compound & symmetry & case & functional & surface energy [J/m²] \\
\hline
TaNb3N4 & Imm2 & (100) surface, 4.4 Å film & DFT (PBEsol) & 2.85 \\